amorphous HfO2 with 6.7 OH per nm², reaction O-H* + MoO2Br2 → O-MoO2Br* + HBr, 1.19 nm² cell, gas at 10 Pa; transition-state theory on ωB97M-V//r2SCAN+rVV10 (remark: r2SCAN+rVV10 missed its lab check on sticking probabilities; one patch of a glass that a learned potential made; with estimated vibrations); activation energy for reaction out of the adsorbed state from the Arrhenius equation at 250 °C: 1.03 eV; lg(k/s⁻¹) for the reaction starting from the adsorbed state, 250 °C: 3.2; log10 of the reverse rate constant in s⁻¹ at 250 °C: 8.1; decadic logarithm of the reaction probability per incident molecule at 250 °C: 0.0
reaction Ru(C2H5)Cp(CO)2* + O* → Ru(C2H4)Cp(CO)2* + OH* on Ru(0001); rev-vdW-DF2; d(C–H) at the transition state for the bond being cleaved: 1.46 Å; TS H···O distance (bond formation): 1.21 Å; imaginary frequency of the transition state (magnitude, rigid slab): 1302 1/cm; net Bader charge of the adsorbate at the transition state: -1.57 e; ZPE correction to the forward barrier: -0.19 eV
amorphous In-Zn oxide (In:Zn = 1:1), In atom (neighbours O at 2.05, 2.07, 2.09 and 2.13 Å; nearest metal In at 3.11 Å; 2.18 Å from the defect) at an O vacancy (charge +1; the missing O was bonded to 3 In; nearest metals In at 2.2 Å, In at 2.2 Å, In at 2.4 Å, Zn at 3.2 Å and Zn at 3.4 Å); LAK on r2SCAN geometries (remark: not checked against measurements; a learned potential made the glass; it may ionize in a larger cell; the isotropic part lacks core polarization; this form is never the stable one in HSE06); Fermi contact term for ¹¹⁵In: 1182 MHz; principal hyperfine parameter Aii of ¹¹⁵In (smallest in magnitude): 1137 MHz; second-strongest principal hyperfine coupling to the indium-115 nucleus: 1144 MHz; largest-magnitude principal value of the ¹¹⁵In hyperfine tensor: 1266 MHz
amorphous In-Ga-Zn oxide (In:Ga:Zn = 10:1:1), O atom (neighbours In at 2.06 Å (which has 5 O), In at 2.10 Å (6 O), In at 2.11 Å (5 O)), defect-free, quenched sample 1, 1 eV broadening, energy scale calibrated to ZnO's measured peak; r2SCAN with half a core hole (remark: such values missed their lab check; a learned potential made the glass); O K-edge onset energy (σ = 0.25 Mb): 531.38 eV; E_centroid (O K-edge XAS, 528–548 eV): 538.37 eV; energy position of peak 1 of 3 in the O K-edge X-ray absorption near-edge structure: 533.0 eV; O K-edge XAS peak position (peak 2 of 3): 534.7 eV; energy of the 3rd of 3 absorption maxima at the oxygen K edge: 537.8 eV
the reactant complex of the gas-phase insertion MoH2Cp2 + SiH2 → MoH(SiH3)Cp2, singlet; PW6B95-D3(BJ)//ωB97X-D3(BJ) (remark: not checked against measurements); relative enthalpy at 298 K (vs. separated reactants): -111.8 kJ/mol
C2H2 adsorbed on Al-terminated γ-TiAl(110); rev-vdW-DF2 (remark: this method missed its lab check); adsorption energy E_ads (negative = bound): -2.66 eV; formation energy referenced to gas-phase CH4 and H2: 1.84 eV
+2 charged peroxide defect (self-trapped holes) in amorphous InGaZnO4 with a low density of 5.24 g cm⁻³, on atoms within a few Å of an O site at the top of the valence band, originally bonded to Ga at 1.88 Å, Zn at 1.94 Å, In at 2.01 Å, Fermi level at the conduction band minimum, against the perfect film; HSE06 (relaxed in HSE06) (remark: a learned potential made the glass; not checked against measurements, and a related check on crystals missed; one site in one model); formation energy of the defect in the +2 charge state: 3.76 eV
TiF* -> Ti* + F* on Ti5Si3(0001) terminated by both Si and Ti; harmonic transition-state theory on RPBE//rev-vdW-DF2 (remark: its magnetic state may differ from rev-vdW-DF2's; the program warned about an electronic state); 300 °C reverse rate constant per site at unit coverages, log10(k/s⁻¹): 5.7
pristine TiN(100), reaction HfCl4 → HfCl4* (between the inhibitors) at a full inhibitor layer of butanal (bound by butanal → C4H7O* + ½ H2; 5.6 per nm²), less one molecule per cell,, supercell area of 1.78 nm²; r2SCAN+rVV10 (remark: not checked against measurements; the top may be a constrained point on the way into the layer); apparent activation energy relative to the separated reactants: -0.32 eV; activation barrier from the adsorbed state: 0.13 eV
methylated amorphous SiO2 (a model of SiOCH), with 2.8 Si-CH3 and 1.4 OH per nm², (dimethylamino)dimethyl(3,3,3-trifluoropropyl)silane adsorbed, 1.45 nm² cell; ωB97M-V//r2SCAN+rVV10 (remark: not checked against measurements; one patch of a glass that a learned potential made; the slab may have a lower form); molecular ΔE_ads (negative for binding): -0.91 eV
reaction BH2Br(g) + e⁻ → BH2⁺(g) + Br(g) + 2e⁻; CCSD(T)//ωB97X-D3(BJ) (remark: not checked against measurements); thermochemical reaction threshold ΔE(0 K): 12.73 eV
amorphous mixed oxide of indium, gallium and zinc in the atomic proportions 1:1:2, O atom (bonded to 2 In, 1 Ga and 1 Zn; 3.71 Å from the defect) at interstitial H (charge -1; as a hydroxyl; nearest metals Ga at 2.4 Å, In at 2.6 Å, Zn at 2.9 Å, Ga at 3.1 Å and Ga at 3.3 Å); DFT-r2SCAN (remark: such values missed their lab check; a learned potential made the glass; metals trap two of the electrons, and in HSE06 such forms are almost never as stable as charge +1; includes a lasting rearrangement of the glass; the sign means little, as η is near 1); oxygen-17 quadrupolar coupling C_Q: -3.22 MHz; quadrupolar asymmetry parameter ηQ: 0.97
aqueous-phase Si–N bond rupture by H3PO4 at a corner SiF-NH linkage (silicon nitride modelled as a Si4(NH)6 cage with H on its other corners), 3 additional explicit water molecules, 1 M etchant, associative pathway, not the lowest path found; PBE0-D3(BJ)/SMD//B3LYP-D4 (remark: this method missed its lab check; ωB97M-V's Si-N barriers are far below those from measured etch rates); Δ‡G at 25 °C (greatest increase from the reactants or any preceding local minimum): 27.3 kJ/mol
amorphous mixed oxide of indium, gallium and zinc in the atomic proportions 3:1:2, O atom (neighbours In at 2.10 Å (which has 6 O), In at 2.14 Å (6 O), In at 2.18 Å (6 O); 3.24 Å from the defect) at interstitial H (charge -1; as H on metal; nearest metals In at 1.8 Å, Zn at 1.8 Å, In at 2.8 Å, Zn at 2.8 Å and Zn at 3.0 Å); r2SCAN ΔSCF (remark: not checked against measurements; a learned potential made the glass; usually not the lowest form at this charge; includes a lasting rearrangement of the glass; without the cell's charged background, about 0.2 eV higher per unit of positive charge); ΔBE(O 1s) relative to the O mean in the defect-free film: -0.77 eV
pristine RuAl(110), C atom (bonded to H and 2 C, and to Ru of the surface; one of 4 alike) of intact adsorbed CpH, surface concentration Γ = 1.00 nm⁻²; RPBE ΔSCF on r2SCAN+rVV10 geometries (remark: its lab check passed, but had no case like this); C 1s binding energy (referenced to the Fermi level, calibrated to one measured line): 283.75 eV
the gas-phase ligand exchange Pt(MeCp)(CH3)3 + AlCl3 → Pt(MeCp)(CH3)2Cl + Al(CH3)Cl2; r2SCAN-D4//ωB97X-D3(BJ) (remark: not checked against measurements; the saddle lies below the separated products); enthalpy of activation at 298 K (singlet pathway, from separated reactants): 50.4 kJ/mol
amorphous mixed oxide of indium, gallium and zinc in the atomic proportions 1:1:4, O atom (bonded to 2 In and 2 Zn at 1.95 to 2.22 Å), pristine, quenched model 3; LAK on r2SCAN geometries (remark: such values missed their lab check; a learned potential made the glass); oxygen-17 quadrupolar coupling C_Q: -1.95 MHz
amorphous TiO2 with 4.1 OH/nm², reaction [C4H9S]* + MoO2Cl2 → Cl* + [C4H9S]MoO2Cl at a full inhibitor layer of butanethiol (bound by BuSH + OH* → C4H9S* + H2O; 2.7 per nm²), cell footprint 1.46 nm², gas pressure set to 10 Pa; transition-state theory on optB88-vdW//r2SCAN+rVV10 (remark: not checked against measurements; in the adsorbed product the ligand only bridges to the surface; no saddle was found; one patch of a glass that a learned potential made; the products lie above the transition state; with estimated vibrations); log10(r_net / s⁻¹) per site at 250 °C, competing reactions neglected: 3.0; log10(r_net / s⁻¹) per site at 400 °C, competing reactions neglected: 3.5; log10(r_net / s⁻¹) per site at 550 °C, competing reactions neglected: 3.7
alpha-Si3N4 in P31c, interstitial P; r2SCAN with HSE06 band edges (remark: a lower state may be missing; an unsure finite-size correction; the host's gap may be too narrow); trap level Et − Ev (+2/+3): 0.67 eV; trap depth Ec − Et (+2/+3): 5.46 eV
the gas-phase dissociative electron attachment e⁻ + Rh(acac)(cod) → Rh(cod) + acac⁻, acac: acetylacetonato, cod: 1,5-cyclooctadiene; PBE0-D3(BJ)//ωB97X-D3(BJ) (remark: not checked against measurements); thermochemical reaction threshold ΔE(0 K): 1.54 eV
slab model of the monoclinic ZrO2 (-101) surface (P21/c, free-standing, 8 cation layers), 35 Å² surface cell, 1 H2O added to each of the top and bottom faces; r2SCAN+rVV10 (remark: not checked against measurements; sensitive to the arrangement of H; the k-mesh can miss a band edge); electron affinity (EA) based on the bulk conduction band edge, averaged over the top and bottom surfaces: 2.84 eV
H2 adsorbed on Si-terminated IrSi(011) (axes b < a < c); r2SCAN+rVV10//rev-vdW-DF2 (remark: the same calculation in rev-vdW-DF2 missed its lab check on binding energies); harmonic Gibbs free energy of adsorption at 10 Pa and 200 °C: 0.64 eV; harmonic Gibbs free energy of adsorption at 10 Pa and 300 °C: 0.78 eV; harmonic Gibbs free energy of adsorption at 10 Pa and 400 °C: 0.92 eV
N2TaTi in I41/amd, No. 141, vacancy-assisted ruthenium migration, ordered alloy, substitutional on the N site, paired with a N vacancy; DFT-r2SCAN (remark: this method missed its lab check); activation energy of diffusion at a fixed vacancy concentration: 1.54 eV
AlN in the wurtzite structure with 25% Mg and 25% Zr cation substitution and sequential dopant filling of adjacent basal planes, unstrained Al24Mg12Zr12N48 supercell; DFT-PBEsol (remark: the same calculation in r2SCAN+rVV10 missed its lab check); ε∞,⊥: 5.85; electronic dielectric constant along [0001]: 5.84
In dangling bond (back-bonded to two P and one O) near the Al2O3/In-terminated InP(001) interface, 0.4 Å into the InP from interface 2, the lower cation-terminated (001) face of InP against Al2O3, total charge 0, reaction: In• + H2O → In-OH + H; HISS (remark: one path at one site in one model; the released atom ends up bonded, not free; the products have a lower arrangement; not checked against measurements); final-state energy on the reaction path, measured from the unreacted neutral dangling bond and isolated H2O: 0.57 eV
Gd-substituted Al0.75Sc0.25N in the zinc blende structure, with a Gd cation site fraction of 8.33%, zero external stress, random alloy modelled by one Al32Sc12Gd4N48 SQS; r2SCAN+rVV10; N effective coordination number: 3.7; d_mean(N), bond length: 1.956 Å
reaction Ir(MeCp)(chd)* → Ir(cyclo[CH2CHCHCHCHCH])(MeCp)* + H* on Ir(111), chd: 1,3-cyclohexadiene; rev-vdW-DF2; d(C–H) at the transition state for the bond being cleaved: 1.60 Å; imaginary frequency of the transition state (magnitude, rigid slab): 456 1/cm; net Bader charge of the adsorbate at the transition state: 0.56 e; ZPE correction to the forward barrier: -0.07 eV
an adlayer of SiCl on Si-terminated C49-TiSi2(021) (axes a < c < b), 1.36 nm² cell; rev-vdW-DF2; WF at 8.8 per nm²: 5.41 eV; adsorbate Bader charge, averaged over the adlayer, at 8.8 adsorbates/nm²: -0.16 e; WF at 11.1 per nm²: 5.74 eV; adsorbate Bader charge, averaged over the adlayer, at 11.1 adsorbates/nm²: -0.06 e
an O vacancy with added N near the interface of amorphous Al2O3 on amorphous SiO2, 1.2 Å into the amorphous Al2O3 from interface 1; DFT-HSE06 (remark: one site in one model); net spin magnetic moment in charge state +1: 0.00 μ_B; shortest bond length of the N atom, to O, charge state +1: 1.536 Å; intrinsic atomic orbital charge, N atom, q = +1: -0.71 e
bare Ta(110) surface, ordered monolayer of the phosphonic acid C18H39O3P (R-PO(OH)2 → RPO3H* + ½ H2, R = octadecyl), 3.72 molecules/nm², 2 per cell; BEEF-vdW on rev-vdW-DF2 geometries (remark: not checked against measurements); reaction energy per molecule relative to the uncoated surface and gas-phase molecules (negative = favorable): -3.81 eV; Φ_bare: 5.00 eV
the reaction Co(EtCp)2(g) + 2/3 Si3H8(g) → CoSi2(s) + 2 cyclo[C(CHCH3)CHCHCHCH](g) + 11/3 H2(g); rev-vdW-DF2 (remark: this method missed its lab check, putting depositions too far uphill); electronic reaction energy ΔEr: 0.12 eV; reaction Gibbs energy at 200 °C with all gaseous species at partial pressures of 1 bar: -2.60 eV; reaction Gibbs energy at 300 °C with all gaseous species at partial pressures of 1 bar: -3.08 eV; reaction Gibbs energy at 400 °C with all gaseous species at partial pressures of 1 bar: -3.57 eV
Al2O3 on (001)-oriented Si, Si atom (bonded to 4 Si at 2.34 to 2.41 Å; 1.7 Å into the Si from the interface) in a stack; HSE06 ΔSCF (remark: atoms' shifts narrowly missed their lab check; one small model of the interface; the frozen core made Si's shifts 12% too large in test molecules); Si 2p CLS vs. mean BE inside the Si: -0.17 eV